Q: What does HSE06 on r2SCAN geometries give for an O atom (bonded to 3 In at 2.04 to 2.15 Å) in amorphous InGaZnO4 of low density (5.24 g/cm³) (defect-free, quenched sample 8) (remark: such values missed their lab check; a learned potential made the glass)?
A: The quadrupole coupling C_Q of ¹⁷O is 5.48 MHz.